crystal & space group & theory & result \\
\hline
Rb$_{3}$SnBr$_{6}$ & R-3 & r²SCAN & magnetic moment per atom 0.00 μ_B/atom \\
In2BiTe & P-3m1 & r²SCAN & shear modulus 11 GPa; Young's modulus of elasticity 29 GPa \\